Calculated properties

r2SCAN+rVV10 gives La$_{3}$CTe [P2$_{1}$/m] a Fermi-level density of states of 0.51 per eV per atom.
r2SCAN predicts that CuGaMo2O8 [C2/c] has a computed electronic band gap of 0.54 eV.
r2SCAN gives HfAuSi [Cmcm] an ω$_{p}$ of 4.69 eV, a r.m.s. Fermi speed of 6.40 ×10⁵ m/s, a ρ·λ of 15.2 ×10⁻¹⁶ Ω m², a ħω_p,min of 2.85 eV, a largest principal plasma frequency of 5.65 eV and a ρ × λ (best axis) of 10.7 ×10⁻¹⁶ Ω m².
r2SCAN+U gives K$_{2}$MnSi$_{3}$O$_{8}$ [P1] an electron effective mass for density of states calculations of 0.31 m_e, a 300 K effective density of conduction-band states N$_{C}$ of 4.4e+18 cm⁻³, a splitting between the lowest CB and the next like-spin CB of 2.95 eV, an energy offset to the CBM of the other spin channel of 0.19 eV, an effective hole mass of 11 m_e and a hole DOS effective mass of 6.5 m_e.